First-principles data

When an I atom (in H2ISi; bonded to Si, and to Si of the surface) of reacted SiH2I2 (split into H2ISi (on N and Si) and I (on Si)) on pristine β-Si3N4(0001) (θ = 0.67 nm⁻²) is calculated with r2SCAN on r2SCAN+rVV10 geometries (remark: the surface is metastable, as it has a lower form; other products may be lower), the Bader charge on I in the ground state is -0.50 e, the final-state Bader charge of I, including the core-hole charge is 0.09 e and the increase in the adsorbate's Bader electron population with the core hole (an overestimate of the charge transfer) is 0.30.
We ran r²SCAN on the V_Al–I complex in AlIr [Pm-3m] (I adjacent to 8 Ir and 6 Al) (remark: the real crystal is probably full of vacancies, unlike this ideal one) and found that its q_Bader(I) is 0.30 e and its I Bader volume is 16.5 Å³.
We ran r²SCAN on I_{i} in AlTiN2 [I41/amd] (another low-energy site, I kicks out an N and takes its site, I next to 3 Al, 3 Ti and 11 N, host N displaced off lattice sites, 0.10 Å from the nearest ideal N site) and found that its q_Bader(I) is -0.83 e and its I Bader volume is 20.4 Å³.
When an I atom (bonded to Si; one of 2 alike) of intact adsorbed SiI4 on hydroxylated monoclinic HfO2(-111) surface (2.3 terminal OH/nm², 2.3 bridging OH/nm²) (θ = 0.76 nm⁻²) is calculated with r2SCAN on r2SCAN+rVV10 geometries (remark: partly dissociated, with a bond stretched by over 18%; at best metastable, as a reacted form is lower), the Bader charge on I in the ground state is -0.41 e, the final-state Bader charge of I, including the core-hole charge is 0.12 e, the increase in the adsorbate's Bader electron population with the core hole (an overestimate of the charge transfer) is 0.15 and the peak-to-peak variation of the initial-state iodine 3d5/2 shift among like atoms is 0.12 eV.